Calculated properties

When the W-Y pair (WHf–YHf) in hafnium zirconate (HfZrO$_{4}$) (Pc) (polar orthorhombic phase, Hf and Zr in alternate (001) planes, charge 0, spin 1/2, about C1 symmetry, nucleus: Zr with 7 O at 2.03 to 2.27 Å, 3.49 Å from the atom with the most spin) is calculated with r²SCAN on HSE06 geometries (remark: not checked against measurements), the quadrupole interaction constant eQV_zz/h for zirconium-91 is 23.2 MHz.
When P on Si's site in ZrSiO4 (I41/amd) (charge 0, spin 1/2, about Cs symmetry, nucleus: Zr with 8 O at 2.19 to 2.33 Å, with the most spin) is calculated with hybrid DFT (HSE06) (remark: not checked against measurements; this charge is never the stable one), the quadrupole interaction constant eQV_zz/h for zirconium-91 is -55.5 MHz and the quadrupolar asymmetry parameter η$_{Q}$ is 0.37.
We ran r²SCAN on HSE06 geometries on an Os substitutional on Zr (OsZr) in monoclinic zirconium(IV) oxide (charge -1, spin 1/2, about C1 symmetry, nucleus: Zr with 7 O at 2.06 to 2.26 Å, 3.19 Å from the atom with the most spin) (remark: not checked against measurements) and found that its quadrupole interaction constant eQV_zz/h for zirconium-91 is -19.8 MHz.
When the C-Zr pair (CO–ZrSi) in α-quartz silicon(IV) oxide (P3$_{2}$21) (charge +1, spin 1/2, about C1 symmetry, nucleus: Zr with 5 O at 1.89 to 2.58 Å and 1 C at 2.13 Å, part of the defect, 2.13 Å from the atom with the most spin) is calculated with PBEsol on HSE06 geometries (remark: a lower, rearranged state exists), the quadrupole interaction constant eQV_zz/h for zirconium-91 is 23.9 MHz and the net unpaired spin inside the atomic Voronoi polyhedron is 0.089 electrons.
When La on Hf's site next to Zr on Hf's site in HfO2 (Pca21) (charge 0, spin 1/2, about C1 symmetry, nucleus: Zr with 7 O at 1.98 to 2.31 Å, part of the defect, 3.69 Å from the atom with the most spin) is calculated with r²SCAN on HSE06 geometries (remark: a lower, rearranged state exists; the electron may be partly the host's own), the quadrupole interaction constant eQV_zz/h for zirconium-91 is 29.6 MHz and the net unpaired spin inside the atomic Voronoi polyhedron is 0.000 electrons.
We ran DD-PBE0 on HSE06 geometries on Zr on La's site next to a vacancy of O in hexagonal La2O3 (P-3m1) (charge +2, spin 1/2, on the O site with 4 La at a mean 2.39 Å, about C3v symmetry, nucleus: Zr with 6 O at 2.14 to 2.18 Å, part of the defect, 4.04 Å from the atom with the most spin) (remark: not checked against measurements) and found that its quadrupole interaction constant eQV_zz/h for zirconium-91 is -36.6 MHz.
When the La-Zr pair (LaAl–ZrAl) in α-aluminum(III) oxide (R-3c) (charge -1, spin 1, about C1 symmetry, nucleus: Zr with 6 O at 2.08 to 2.24 Å, part of the defect and with the most spin) is calculated with PBEsol on HSE06 geometries (remark: not checked against measurements), the quadrupole interaction constant eQV_zz/h for zirconium-91 is -38.7 MHz.
We ran DD-PBE0 on HSE06 geometries on Ca on Al's site next to Zr on Al's site in wurtzite AlN (P63mc) (charge +1, spin 1/2, about C1 symmetry, nucleus: Zr with 4 N at 1.99 to 2.07 Å, part of the defect, 4.73 Å from the atom with the most spin) and found that its quadrupole interaction constant eQV_zz/h for zirconium-91 is -25.6 MHz and its net unpaired spin inside the atomic Voronoi polyhedron is 0.000 electrons.